| formula | symmetry | system | functional | remark | result |
|---|---|---|---|---|---|
| Cs2Rb2KCuSb2 | R-3m | +1% biaxial strain in the (10-10) plane | DFT (r2SCAN) | doubtful | hole mass (harmonic mean over directions) 1.719 m_e |
| Al1 As3 Ga4 P2 | Imm2, #44 | under biaxial strain of +2.4% in the (010) plane | DFT (PBEsol) | - | hole mass (harmonic mean over directions) 0.133 m_e; median energy of the optical transitions 4.001 eV; energy relative to the unstrained cell 12.01 meV/atom; mean in-plane stress, positive in tension 3.699 GPa |
| Hf1 O16 Ti7 | P1, #1 | - | DFT (PBEsol) | - | hole mass (harmonic mean over directions) 1.535 m_e |
| CH4N2Se | P-421m | - | HSE06+D3 | doubtful | hole mass (harmonic mean over directions) 2.229 m_e |
| Ca1 O3 Zn2 | I-4m2, #119 | - | WC | doubtful | hole mass (harmonic mean over directions) 1.949 m_e |
| zinc-blende SiSn | - | under biaxial strain of -0.75% in the (111) plane | rMS-RPBEl | - | hole mass (harmonic mean over directions) 0.117 m_e; energy relative to the unstrained cell 1.570 meV/atom; mean in-plane stress, positive in tension -1.142 GPa |
| sulfuryl chloride | Fdd2, #43 | at 4 gigapascals | rev-vdW-DF2 | doubtful: it relaxed to a cell whose proportions differ from the given one's by over 8% | hole mass (harmonic mean over directions) 2.304 m_e |
| C22H32S4 | P-1, #2 | - | rVV10 | - | hole mass (harmonic mean over directions) 1.923 m_e; shear modulus (Hill average) 4.47 GPa; Young's modulus (Hill average) 12.16 GPa; Poisson's ratio (Hill average) 0.359 |